| formula | symmetry | method | work function [eV] |
|---|---|---|---|
| C5Nb5Ti (101) surface | C2/m | DFT (r2SCAN) | 3.79 |